Computed values

LDA predicts that the trigonal SrAg₂Te₂ (101̄1) surface (P3̄m1, trigonal) (thickness t = 3.5 Å) (remark: doubtful: it includes the strain energy of another functional's geometry) has a specific surface energy of 0.44 J m⁻². r²SCAN-L gives Bi substituting for Nb in NbIr (P4/mmm) (1 in 16) a D(E) averaged from about 0.4 eV below to about 0.4 eV above EF of 0.769 states/eV per atom. sX-LDA gives the hexagonal AcAt₃ (0001) surface (P6₃/m, hexagonal) (thickness t = 7.4 Å) an ionization energy of 6.39 eV. PBEsol gives Sc substituting for Zr in Zr4RhCo (I422) (1 in 16) a substitutional energy of 0.06 eV. N12-SX predicts that the monoclinic YAgSSe (001) surface (P2₁, monoclinic) (thickness t = 13.0 Å) has an electron affinity of 3.89 eV. r2SCAN gives triclinic NaScAsPO₇ (P1, triclinic) a mixing energy relative to NaScAs₂O₇ and NaScP₂O₇ in the C2 structure of 2.223 meV atom⁻¹. HSE06 predicts that a neutral vacant oxygen site (VO) (next to 1 Fe) in tetragonal Sr₂FeO₃F (I4mm, tetragonal) (28-atom host supercell, chemical potentials taken from the elemental phases) has a defect formation enthalpy ΔHf of 5.03 eV. r2SCAN predicts that the (001) surface of Au5In2 (C2/c) (15.0 Å film) has a work function φ of 4.44 eV. r2SCAN gives the double perovskite NaBa₂O₆I (110) surface (thickness t = 8.8 Å) a specific surface energy of 0.91 J m⁻². r2SCAN gives monoclinic Hf₆C₃N₂O (C2/m, monoclinic) a computed band-gap energy of 0.00 eV. MVS gives tetragonal MgPt₄PdSb (P4/mmm, tetragonal) a D(E) averaged from about 0.4 eV below to about 0.4 eV above EF of 0.347 states/eV per atom. r²SCAN+SOC gives the (110) surface of ZrTaC (C2/m) (12.1 Å film) a work function φ of 2.94 eV.